- Mg₃GaBi₂ [C2/m]: r2SCAN+rVV10 L* 83, CIE 1976 a* coordinate -2, b* coordinate in CIELAB colour space -3, chroma C* 4
- Sc2SiSe [P4/mmm]: r2SCAN meta-GGA L* 70, CIE 1976 a* coordinate 0.00, b* coordinate in CIELAB colour space 0.00, chroma C* 0.00
- Ag₂Zn₇ [Cmcm]: r2SCAN meta-GGA L* 86, CIE 1976 a* coordinate 2, b* coordinate in CIELAB colour space -4, chroma C* 4
- La₃Zn₉Ga₂ [Immm]: r2SCAN meta-GGA L* 84, CIE 1976 a* coordinate 0.00, b* coordinate in CIELAB colour space 0.00, chroma C* 0.00
- BaPdIn3 [I4mm]: r2SCAN meta-GGA L* 81, CIE 1976 a* coordinate 4, b* coordinate in CIELAB colour space 13, chroma C* 14
- Sr4CuGa3 [Pmm2]: r2SCAN meta-GGA L* 74, CIE 1976 a* coordinate 5, b* coordinate in CIELAB colour space 1, chroma C* 5
- Ba₂ZnIn₄Al₃ [P4̄m2]: r2SCAN meta-GGA L* 82, CIE 1976 a* coordinate 0.00, b* coordinate in CIELAB colour space -3, chroma C* 3
- Y₂RuRhZn [Imm2]: r2SCAN meta-GGA L* 75, CIE 1976 a* coordinate 6, b* coordinate in CIELAB colour space -2, chroma C* 6
- NiRh₂Zn₈ [Immm]: r2SCAN meta-GGA L* 81, CIE 1976 a* coordinate -2, b* coordinate in CIELAB colour space 10, chroma C* 11
- Y5IrSe4 [I4/mmm]: r2SCAN meta-GGA L* 55, CIE 1976 a* coordinate 11, b* coordinate in CIELAB colour space -11, chroma C* 16
- La₃Pd₄Zn₄ [C2/m]: r2SCAN meta-GGA L* 79, CIE 1976 a* coordinate 5, b* coordinate in CIELAB colour space 8, chroma C* 9
- AsTe₂ [Pnma]: r2SCAN+rVV10 L* 76, CIE 1976 a* coordinate 2, b* coordinate in CIELAB colour space -3, chroma C* 3
- Y2PdZn3Ga4 [P-4m2]: r2SCAN meta-GGA L* 80, CIE 1976 a* coordinate -1, b* coordinate in CIELAB colour space 3, chroma C* 3
- LaAg₂Al₄Si [P4/nmm]: r2SCAN meta-GGA L* 78, CIE 1976 a* coordinate 1, b* coordinate in CIELAB colour space -1, chroma C* 1
- Ca₆Ga₅Al [Cmmm]: r2SCAN meta-GGA L* 83, CIE 1976 a* coordinate 6, b* coordinate in CIELAB colour space 8, chroma C* 10
- RuZn₄ [I4/m]: r2SCAN meta-GGA L* 78, CIE 1976 a* coordinate -1, b* coordinate in CIELAB colour space 2, chroma C* 2
- Ca₄RhAg [P4/mmm]: r2SCAN meta-GGA L* 82, CIE 1976 a* coordinate 6, b* coordinate in CIELAB colour space 5, chroma C* 8
- TaRuSi [P6̄2m]: r2SCAN meta-GGA L* 80, CIE 1976 a* coordinate -3, b* coordinate in CIELAB colour space 1, chroma C* 3
- ThPtAl [P6̄2m]: r2SCAN meta-GGA L* 79, CIE 1976 a* coordinate 0.00, b* coordinate in CIELAB colour space 5, chroma C* 5
- Y₂Ni₂Ge [C2/c]: r2SCAN meta-GGA L* 76, CIE 1976 a* coordinate 3, b* coordinate in CIELAB colour space 2, chroma C* 3
- Zr₃NbC₂N₂ [R3̄m]: r2SCAN meta-GGA L* 70, CIE 1976 a* coordinate 24, b* coordinate in CIELAB colour space 33, chroma C* 41
- ZnInBi [F4̄3m]: r2SCAN+rVV10 L* 89, CIE 1976 a* coordinate -6, b* coordinate in CIELAB colour space 8, chroma C* 10
- Ca₃Mg₃In₈ [Immm]: r2SCAN meta-GGA L* 86, CIE 1976 a* coordinate -1, b* coordinate in CIELAB colour space -1, chroma C* 2
- SrZnGe₂ [Cmcm]: r2SCAN meta-GGA L* 75, CIE 1976 a* coordinate 1, b* coordinate in CIELAB colour space 6, chroma C* 7
- Sc₃Pd₄Ge₂Si₂ [Immm]: r2SCAN meta-GGA L* 75, CIE 1976 a* coordinate 0.00, b* coordinate in CIELAB colour space 0.00, chroma C* 0.00
- Mg8Rh2Ag [Cmmm]: r2SCAN meta-GGA L* 80, CIE 1976 a* coordinate 2, b* coordinate in CIELAB colour space -1, chroma C* 2
- Ga₄Al₅ [Cmmm]: r2SCAN meta-GGA L* 95, CIE 1976 a* coordinate 0.00, b* coordinate in CIELAB colour space 0.00, chroma C* 0.00
- AuIn₂Se₄ [I4̄]: r2SCAN+rVV10 L* 56, CIE 1976 a* coordinate -7, b* coordinate in CIELAB colour space -6, chroma C* 9
- ZrRh [Cmcm]: r2SCAN meta-GGA L* 78, CIE 1976 a* coordinate 0.00, b* coordinate in CIELAB colour space 3, chroma C* 3
- W₄MoCr₅ [P4/mmm]: r2SCAN meta-GGA L* 81, CIE 1976 a* coordinate -1, b* coordinate in CIELAB colour space -1, chroma C* 1
- La₂Au₂Ge₃ [Cmcm]: r2SCAN meta-GGA L* 77, CIE 1976 a* coordinate 1, b* coordinate in CIELAB colour space 1, chroma C* 1
- YScAs₂ [P4/mmm]: r2SCAN meta-GGA L* 69, CIE 1976 a* coordinate 1, b* coordinate in CIELAB colour space 1, chroma C* 1